DFT results

a-Al2O3 slab with 7.2 surface OH per nm², reaction O-[C3H7Cl2Si]* + MoO2Cl2 → O-MoOCl2(O[C3H7Cl2Si])* at a full inhibitor layer of trichloro(propyl)silane (bound by Si(nPr)Cl3 + H* → SiC3H7Cl2* + HCl; 2.7 per nm²), less one molecule per cell,, 1.11 nm² surface unit cell
functional: optB88-vdW//r²SCAN+rVV10
remark: not checked against measurements; from a constrained structure, not a true saddle; one patch of a glass that a learned potential made; the slab has a lower form
saddle-point energy relative to the isolated reactants: -0.14 eV
ΔE‡ (from the adsorbed state): 0.97 eV

bare Ru(0001) slab, reaction [C7H5O]* + HfCl4 → Cl* + [C7H5O]HfCl3* at a full inhibitor layer of benzaldehyde (bound by benzaldehyde → C7H5O* + ½ H2; 2.5 per nm²), 1.57 nm² surface unit cell
functional: optB88-vdW//r²SCAN+rVV10
remark: not checked against measurements; an unconfirmed saddle
saddle-point energy relative to the isolated reactants: -0.16 eV
ΔE‡ (from the adsorbed state): 1.06 eV

amorphous SiO2 with 4.1 OH per nm², reaction Ru(tmm)(CO)3 → Ru(tmm)(CO)2* + CO (Ru(tmm)(CO)3 = tricarbonyl(trimethylenemethane)ruthenium), 1.45 nm² cell
functional: ωB97M-V//r²SCAN+rVV10
remark: r2SCAN+rVV10 missed its lab check on barriers; one patch of a glass that a learned potential made; the saddle may be that of another motion; the slab has a lower form
saddle-point energy relative to the isolated reactants: 0.84 eV

bare W(110) slab, reaction [C4H7O]* + HfCl4 → Cl* + [C4H7O]HfCl3* at a full inhibitor layer of butanoic acid (bound by nPrCOOH → C4H7O* + O* + ½ H2; 4.0 per nm²), 1.48 nm² surface unit cell
functional: optB88-vdW//r²SCAN+rVV10
remark: not checked against measurements
saddle-point energy relative to the isolated reactants: -0.55 eV
ΔE‡ (from the adsorbed state): 0.59 eV
reaction energy to the adsorbed products, relative to the separated reactants: -0.65 eV

amorphous Si3N4 film surface with NH2 and NH site densities of 4.3 and 4.3 nm⁻², respectively, reaction [C4H7O2]* + Ru(EtCp)2 → EtCp* + [C4H7O2]Ru(EtCp) (Ru(EtCp)2 = bis(ethylcyclopentadienyl)ruthenium) at a full inhibitor layer of butanoic acid (bound by nPrCOOH + NH2* → C4H7O2* + NH3; 4.3 per nm²), less one molecule per cell,, 1.16 nm² surface unit cell
functional: ωB97M-V//r²SCAN+rVV10
remark: not checked against measurements; from a constrained structure, not a true saddle; its edge-sharing tetrahedra may be unusually reactive; one patch of a glass that a learned potential made; the slab has a lower form
saddle-point energy relative to the isolated reactants: 4.54 eV
ΔE‡ (from the adsorbed state): 5.47 eV

amorphous HfO2 with 6.7 OH per nm², reaction Hf(NEtMe)4 → HfC12H32N4(H)* (in which the surface's O-H bond parts, with what it took from the surface in brackets; Hf(NEtMe)4 = tetrakis(ethylmethylamido)hafnium) at a full inhibitor layer of acetylacetone (enol) (bound by Hacac + OH* → C5H7O2* + H2O; 3.3 per nm²), 1.19 nm² cell
functional: optB88-vdW//r²SCAN+rVV10
remark: not checked against measurements; one patch of a glass that a learned potential made
saddle-point energy relative to the isolated reactants: 0.37 eV
change in transition-state energy due to the inhibitor (inhibited − uninhibited, most favorable site on each): 2.11 eV